Compound & System & Theory & Minimum Hirshfeld group charge q(CH) [e] & Highest Hirshfeld charge on any CH group [e] & Minimum stockholder (Hirshfeld) spin population summed over the atoms of one CH group & max. Hirshfeld spin population per CH group \\
\hline
gaseous C6H6⁺ & doublet, cation of: benzene & ωB97X-D3(BJ) & 0.13 & 0.23 & 0.06 & 0.37 \\